Crystal, Symmetry, Case, Theory, Remark, Result
Sr4Zn, I4/mmm, -, MS1, -, electronic DOS in a window of about ±0.4 eV centered on the Fermi energy 1.028 states/eV per atom
Nb2PdS4, P-1, -, optPBE-vdW, -, electronic DOS in a window of about ±0.4 eV centered on the Fermi energy 0.532 states/eV per atom
BaGe2Ni3, P6_3/mmc, "V_{Ni}× (12-fold site), supercell size: 36 atoms", r2SCAN+rVV10, -, electronic DOS in a window of about ±0.4 eV centered on the Fermi energy 0.575 states/eV per atom
Ca2Ir4MnP3, P-4m2, -, DFT-r2SCAN, not the ground state, electronic DOS in a window of about ±0.4 eV centered on the Fermi energy 0.446 states/eV per atom; degree of spin polarisation around EF 4.44 %; maximum spin magnetic moment on a single atom 3.725 μB
Si16V9Zn2, P1, near configuration, BEEF-vdW, -, electronic DOS in a window of about ±0.4 eV centered on the Fermi energy 0.477 states/eV per atom
Nb2CrFe3, R-3m, -, DFT-HSE06, -, electronic DOS in a window of about ±0.4 eV centered on the Fermi energy 0.876 states/eV per atom
Ca2Pd3Sb, P6_3/mmc, -, DFT-HSE06, -, electronic DOS in a window of about ±0.4 eV centered on the Fermi energy 0.417 states/eV per atom
ordered Ge1.5Si5.5C, P1, "N_{C} (next to 4 Si), on 1 of 4 sublattice sites", DFT-HSE06, -, electronic DOS in a window of about ±0.4 eV centered on the Fermi energy 0.107 states/eV per atom
AlYZn, P-62m, -, DFT-PBEsol, -, electronic DOS in a window of about ±0.4 eV centered on the Fermi energy 0.475 states/eV per atom
CaMgLa4Se3S3, P2/m, -, r2SCAN+rVV10, -, electronic DOS in a window of about ±0.4 eV centered on the Fermi energy 0.367 states/eV per atom
Ru2B3, P63/mmc, "Ga substituting for Ru, 3.57% Ga", DFT-HSE06, -, electronic DOS in a window of about ±0.4 eV centered on the Fermi energy 0.149 states/eV per atom
Zr2V3W, R-3m, "neutral Zr vacancy, 24-atom cell", vdW-DF-C09, -, electronic DOS in a window of about ±0.4 eV centered on the Fermi energy 1.408 states/eV per atom
Hf2Se6Ta, -, "Hf_{Ta}× in a sheet, supercell size: 36 atoms", r2SCAN+SOC, -, electronic DOS in a window of about ±0.4 eV centered on the Fermi energy 0.328 states/eV per atom
CdFe2Mn2Ta, C2, -, AM05, -, electronic DOS in a window of about ±0.4 eV centered on the Fermi energy 0.976 states/eV per atom; degree of spin polarisation around EF 23.27 %; maximum spin magnetic moment on a single atom 1.402 μB
Nb3Mo5CN7, Pm, "neutral Mo vacancy (site 1 of 5), 32-atom cell", DFT-HSE06, -, electronic DOS in a window of about ±0.4 eV centered on the Fermi energy 0.290 states/eV per atom
Br4Cl4Cu2In3Tl, Amm2, -, DFT-r2SCAN, -, electronic DOS in a window of about ±0.4 eV centered on the Fermi energy 0.450 states/eV per atom